When CoPt₂Si₃ (space group #11) is calculated with r2SCAN, the electronic density of states near the Fermi level (within about 0.4 eV) is 0.251 states/eV per atom.
When MnFe₄ (space group #166) is calculated with PBEsol, the electronic density of states near the Fermi level (within about 0.4 eV) is 1.132 states/eV per atom, the DOS spin polarization near E_F is 42.10 % and the largest local spin magnetic moment μ_spin is 2.066 Bohr magnetons.
We ran SG4 on a neutral Si vacancy (site 2 of 3) in NbTi₃Si₃Ge (space group #6) (calculated in a cell of 32 atoms) and found that its electronic density of states near the Fermi level (within about 0.4 eV) is 0.667 states/eV per atom.
When a neutral In antisite on the Au site in Na₃AuIn₂ (space group #227) (calculated in a cell of 24 atoms) is calculated with LDA, the electronic density of states near the Fermi level (within about 0.4 eV) is 0.345 states/eV per atom.
We ran HISS on ordered Hf₀.₅Ti₀.₅Ge₀.₂₅Si₁.₇₅ (space group #5) and found that its electronic density of states near the Fermi level (within about 0.4 eV) is 0.250 states/eV per atom.
When a Ge-on-Ga substitution (12-fold site) in YGa₃ (space group #166) (1/36 substitution) is calculated with PBEsol, the electronic density of states near the Fermi level (within about 0.4 eV) is 0.319 states/eV per atom.
When NiAs-type aluminum arsenide is calculated with r2SCAN, the electronic density of states near the Fermi level (within about 0.4 eV) is 0.196 states/eV per atom.
We ran HSE06 on As substituting for Ge in Sc4GeTe3 (space group Cmmm) (1 in 4) and found that its electronic density of states near the Fermi level (within about 0.4 eV) is 0.396 states/eV per atom.
We ran AM05 on Sc₅CO₅ (space group #12) and found that its electronic density of states near the Fermi level (within about 0.4 eV) is 0.182 states/eV per atom.
When an Au-on-Ag substitution in Hf₃Mn₂Ag (space group #123) (1/4 substitution) is calculated with r2SCAN, the electronic density of states near the Fermi level (within about 0.4 eV) is 0.711 states/eV per atom.
When RhBiS₂ (space group #166) is calculated with HSE06, the electronic density of states near the Fermi level (within about 0.4 eV) is 0.122 states/eV per atom.
When delafossite PdCoO₂ is calculated with HSE06, the electronic density of states near the Fermi level (within about 0.4 eV) is 0.088 states/eV per atom.